Formula	Case	Theory	Remark	Result
amorphous InGaZnO4 with a low mass density of 4.75 g cm⁻³	In atom (bonded to 5 O; 3.95 Å from the defect) at interstitial H (charge -1; as H on metal; nearest metals In at 1.9 Å, In at 2.1 Å, In at 2.8 Å, In at 2.8 Å and Zn at 2.9 Å)	LAK on r2SCAN geometries	such values missed their lab check, which had only other elements; a learned potential made the glass; the structure isn't a minimum in HSE06; usually not the lowest form at this charge	¹¹⁵In C_Q 212 MHz
amorphous 2:1:2 indium-gallium-zinc oxide	In atom (neighbours O at 2.10, 2.12, 2.20, 2.21, 2.24 and 2.35 Å; nearest metal In at 3.14 Å; 2.74 Å from the defect) at interstitial H (charge +1; as a hydroxyl; nearest metals In at 2.5 Å, Ga at 2.7 Å, In at 2.7 Å, In at 2.9 Å and Ga at 2.9 Å)	HSE06 on r2SCAN geometries	such values missed their lab check, which had only other elements; a learned potential made the glass	¹¹⁵In C_Q 183 MHz; electric field gradient asymmetry parameter 0.34